Computed values

At the PET-MAD-S 1.6 (machine-learned potential) level, La2GaAl2Sn in Imm2 shows a relative energy vs. the P6̄m2 ordering with 25% heteroatomic pairs of -26.45 meV atom⁻¹.